Simulation summary

## Ni2PdPt2 [R-3m]
r2SCAN meta-GGA results
net magnetic moment: 0.00 μB/atom

## rhombohedral Lu1 Na1 Te2 [R-3m, No. 166]
r2SCAN+rVV10 results
shear modulus: 24 GPa
Young's modulus: 58 GPa